First-principles data

Task: estimate the r2SCAN meta-GGA result for the (111) surface of Ge (13.3 Å film, hydrogen-capped) (remark: doubtful: it includes the strain energy of another functional's geometry).
Answer: surface energy γ relative to the bulk crystal and gas-phase H2 0.282 J/m^2